Computed values

r²SCAN gives a Ga atom (bonded to 5 O; to 6 O without the defect; 2.15 Å from the defect) at an O vacancy (charge +2; the missing O was bonded to 3 Ga; nearest metals Ga at 2.2 Å, Ga at 2.4 Å, Ga at 2.5 Å, Ga at 2.5 Å and Ga at 2.8 Å) in amorphous Ga-Zn oxide (Ga:Zn = 5:1) (remark: such values missed their lab check; a learned potential made the glass; includes a lasting rearrangement of the glass) a quadrupole interaction constant C_Q of the ⁷¹Ga nucleus of -12.4 MHz and a quadrupolar asymmetry parameter ηQ of 0.51.